compound; space group; theory; remark; result
Rh2O3(III); -; DD-r2SCANH with spin-orbit coupling; -; offset of the lowest direct gap above the band gap computed with DD-r²SCANH 0.01 eV
Co1 Ge3 Tc4; P4/mmm, no. 123; r2SCAN; the magnetic order is undecided; "largest site-resolved magnetic moment 1.07 Bohr magnetons; saturation magnetisation μ_0M_s 0.00 T; magnitude of the spin polarization at the Fermi level 0.0 %; E(lowest non-FM order) − E(FM) -0.5 meV per magnetic atom"
As1 B1 O4; P2/c, no. 13; r2SCAN; -; "electronic dielectric constant 3.02; min. optical phonon freq. 84 cm-1; highest phonon frequency at Γ with the non-analytical term correction 1151 cm-1; negative-permittivity bandwidth in the 770–1250 cm⁻¹ range 155 cm-1"
Cr2 Li1 O6 W1; R3, no. 146; r2SCAN; the magnetic order is undecided; "largest site-resolved magnetic moment 2.43 Bohr magnetons; saturation magnetisation μ_0M_s 0.00 T"